bixbyite In2O3 (Ia-3), P on O's site, charge +2, spin 1/2, about C1 symmetry, nucleus: O with 4 In at 2.13 to 2.25 Å, 2.95 Å from the atom with the most spin / HSE06 (remark: this charge is never the stable one) / isotropic ¹⁷O HFCC -13.6 MHz / ¹⁷O dipolar hyperfine coupling T (A∥ = a_iso + 2T) -7.97 MHz / eQV_zz/h at the ¹⁷O nucleus 1.89 MHz / nuclear quadrupole coupling asymmetry η 0.59 / site spin magnetisation (Voronoi-cell integration) 0.048 electrons / s-projected spin magnetization within the atom's PAW sphere 0.002 electrons
HZO (Pc), defect pair of gallium replacing hafnium and aluminum replacing hafnium, polar orthorhombic phase, Hf and Zr in alternate (001) planes, charge -1, spin 1/2, about C1 symmetry, nucleus: O with 1 Al at 1.85 Å and 1 Zr at 2.22 Å, with the most spin / HSE06 (remark: this charge is never the stable one) / isotropic ¹⁷O HFCC -48.2 MHz / ¹⁷O dipolar hyperfine coupling T (A∥ = a_iso + 2T) -113 MHz / eQV_zz/h at the ¹⁷O nucleus -12.0 MHz / nuclear quadrupole coupling asymmetry η 0.50 / site spin magnetisation (Voronoi-cell integration) 0.727 electrons / s-projected spin magnetization within the atom's PAW sphere 0.011 electrons